Simulation summary

1. BiGaSe3 (P21/m), (010) surface, 11.7 Å film: r²SCAN calculated minimum direct energy gap 1.610 eV
2. K2AcBiTe4 (P2/m): SCAN volume 39.3 Å3/atom
3. Na2PbI4 (Cmmm), substitutional tin impurity at the lead site, 1 in 4: r²SCAN lattice parameter along the a axis 9.139 Å, lattice parameter b 13.02 Å, c-axis length 4.588 Å, mean distance between the dopant and its 6 nearest neighbours 3.204 Å, per-atom volume change ΔV/V0 -0.348 %
4. CsK2At3 (P-3m1): MS-PBEl calculated minimum direct energy gap 3.652 eV